monoclinic Pt<sub>2</sub>AuAg (C2/m, #12), [100]–[010] shear strain: +3.38% by PBEsol -> mean nearest-neighbour distance 2.776 angstrom, d<sub>min</sub>(Au–first shell) 2.777 angstrom, longest Au bond length in the first coordination shell 2.875 angstrom
trigonal Rb<sub>3</sub>As<sub>5</sub>O<sub>9</sub> (P31m, #157), fixed Cs<sub>3</sub>As<sub>5</sub>O<sub>9</sub> cell by PBE -> mean nearest-neighbour distance 1.961 angstrom, average distance from the Rb site to its 7 nearest neighbors 3.225 angstrom
cubic CeS (Fm-3m, #225), fixed LaS cell by PBE -> mean nearest-neighbour distance 2.941 angstrom, average distance from the Ce site to its 6 nearest neighbors 2.941 angstrom
rhombohedral PtNiTe<sub>2</sub> (R3m, #160), +2.25% biaxial strain parallel to (0001), zero out-of-plane strain by PBE+D3(BJ) -> mean nearest-neighbour distance 2.569 angstrom, d<sub>min</sub>(Pt–first shell) 2.622 angstrom, longest Pt bond length in the first coordination shell 2.635 angstrom
hexagonal GdAuIn (P-62m, #189), [11-20]–[0001] shear strain: +3% by PBE -> mean nearest-neighbour distance 2.943 angstrom, d<sub>min</sub>(Au–first shell) 2.832 angstrom, longest Au bond length in the first coordination shell 3.168 angstrom
monoclinic In<sub>6</sub>P<sub>4</sub>SbAs (C2, #5), [100]–[010] shear strain: +5.4% by PBE -> mean nearest-neighbour distance 2.606 angstrom, d<sub>min</sub>(P–first shell) 2.572 angstrom, longest P bond length in the first coordination shell 2.634 angstrom
VS2, sheet, +0.75% uniaxial strain along a shortest lattice vector by PBEsol -> mean nearest-neighbour distance 2.338 angstrom, vertical distance between the top and bottom atoms 2.969 angstrom, d<sub>min</sub>(V–first shell) 2.338 angstrom, longest V bond length in the first coordination shell 2.344 angstrom, in-plane transverse strain -0.208 %
Ti2AgCu (P4mm), +2.25% shear strain between [001] and [100] by PBEsol -> mean nearest-neighbour distance 2.640 angstrom, d<sub>min</sub>(Ag–first shell) 2.651 angstrom, longest Ag bond length in the first coordination shell 3.241 angstrom
trigonal GaAlN<sub>2</sub> (P3m1, #156), +1.5% biaxial strain parallel to (0001), zero out-of-plane strain by PBE -> mean nearest-neighbour distance 1.940 angstrom, d<sub>min</sub>(Al–first shell) 1.921 angstrom, longest Al bond length in the first coordination shell 1.944 angstrom
Ta<sub>4</sub>SeP, ultrathin sheet by PBE -> mean nearest-neighbour distance 2.675 angstrom, vertical distance between the top and bottom atoms 7.128 angstrom, a-axis lattice constant 3.366 angstrom, average distance from the P site to its 5 nearest neighbors 2.588 angstrom
hexagonal Ga<sub>2</sub>NP (P-6m2, #187), fixed Al<sub>2</sub>NP cell by rVV10 -> mean nearest-neighbour distance 2.112 angstrom, average distance from the Ga site to its 3 nearest neighbors 2.112 angstrom
NbSe<sub>2</sub>, ultrathin sheet, +1.5% in-plane uniaxial strain perpendicular to the shortest lattice vector by PBE -> mean nearest-neighbour distance 2.615 angstrom, vertical distance between the top and bottom atoms 3.345 angstrom, d<sub>min</sub>(Se–first shell) 2.615 angstrom, longest Se bond length in the first coordination shell 2.627 angstrom, in-plane transverse strain -0.475 %